Simulation summary

* zincblende hafnium carbide, (110) face, 8.9 Å slab: PBEsol (remark: doubtful: it includes the strain energy of another functional's geometry) surface energy 2.1 J/m2 [measured: HfC (phase not stated): mean surface energy 2.13 J/m² (1723 K, multiphase equilibrium)]
* face-centered tetragonal indium, (001) face, 9.1 Å slab: PBEsol (remark: doubtful: it includes the strain energy of another functional's geometry) surface energy 0.6 J/m2 [measured: In (I4/mmm): mean surface energy 0.674 J/m² (high temperature, near melting point)]
* YSc4N5 (space group I4/m), (001) surface, 6.9 Å film: PET-MAD-S 1.6 (machine-learned potential) surface energy 1.3 J/m2
* SrCaMg4 (space group P63mc), (10-10) surface, 11.0 Å film: r²SCAN (remark: doubtful: it includes the strain energy of another functional's geometry) surface energy 0.6 J/m2
* rocksalt strontium telluride, (110) face, 7.0 Å slab: vdW-DF (remark: doubtful: it includes the strain energy of another functional's geometry) surface energy 0.7 J/m2
* germanium diselenide (space group Fdd2), (010) face, 15.7 Å slab: PBEsol surface energy 0.3 J/m2
* AlB2-type hafnium diboride, (11$\bar{2}$0) face, 10.9 Å slab: PET-OMAD-S (machine-learned potential) surface energy 3.4 J/m2
* InGaS$_2$ (space group Pmn2$_1$), (100) face, 7.5 Å slab: PBEsol surface energy 0.5 J/m2
* LiAg$_2$Cd (space group Fm$\bar{3}$m), (110) face, 9.4 Å slab: PET-MAD-S 1.6 (machine-learned potential) surface energy 0.7 J/m2
* CoAgCu (space group P2$_1$/m), (010) face, 5.4 Å slab: MACE-MPA-0 (machine-learned potential) surface energy 1.2 J/m2
* NiAl$_2$ (space group C2/m), (100) face, 12.6 Å slab: PBEsol surface energy 1.6 J/m2
* HfTiSi2 (space group P21/m), (010) surface, 3.7 Å film: LDA surface energy 2.3 J/m2
* nickel monosilicide (space group Pmmn), (110) face, 11.0 Å slab: MACE-MPA-0 (machine-learned potential) (remark: doubtful) surface energy 1.2 J/m2
* SiC$_3$ (space group R3m), (11$\bar{2}$0) face, 7.1 Å slab: MEAM (force field) surface energy 2.9 J/m2
* HgZnTe$_2$ (space group P3m1), (11$\bar{2}$0) face, 6.7 Å slab: RPBE+D3(BJ) (remark: doubtful: it includes the strain energy of another functional's geometry) surface energy 0.5 J/m2
* 9R-zinc sulfide, (11$\bar{2}$0) face, 7.7 Å slab: PET-OMat-S (machine-learned potential) surface energy 0.4 J/m2
* Li$_2$PdO$_2$ (space group Immm), (010) face, 5.7 Å slab: AM05 (remark: doubtful: it includes the strain energy of another functional's geometry) surface energy 0.8 J/m2
* fcc iridium (space group Fm$\bar{3}$m), (110) face, 4.1 Å slab: PBE surface energy 2.9 J/m2
* HfIr3 (space group Pm-3m), (111) surface, 9.1 Å film: PBE (remark: doubtful: it includes the strain energy of another functional's geometry) surface energy 2.4 J/m2
* ScNbCo$_2$Sb$_2$ (space group R3m), (11$\bar{2}$0) face, 8.3 Å slab: MACE-MPA-0 (machine-learned potential) surface energy 1.5 J/m2
* Al$_2$GaAs$_3$ (space group I$\bar{4}$m2), (100) face, 6.0 Å slab: PBE surface energy 0.7 J/m2
* yttrium cobaltite (space group R$\bar{3}$c), (11$\bar{2}$0) face, 10.7 Å slab: PBEsol surface energy 1.3 J/m2
* CaAgAs (space group P6$_3$/mmc), (11$\bar{2}$0) face, 6.6 Å slab: PET-MAD-S 1.6 (machine-learned potential) surface energy 0.9 J/m2
* MgLuYAl (space group F-43m), (110) surface, 7.6 Å film: PET-OMat-S (machine-learned potential) surface energy 1.0 J/m2